Simulation summary

We ran r2SCAN+rVV10 on a lone Ru adatom on an Pd-doped Ru(0001) surface (1/4 of top-layer sites substituted) (remark: the added element's arrangement is assumed) and found that its distance to the nearest Ru atom (at the easiest hop's saddle) is 2.33 Å, its height above the clean surface's outermost atom (at the easiest hop's saddle) is 1.85 Å, its Bader charge (at the easiest hop's saddle) is 0.16 e and its magnitude of its Hirshfeld spin moment (at the easiest hop's saddle) is 2.49 μB.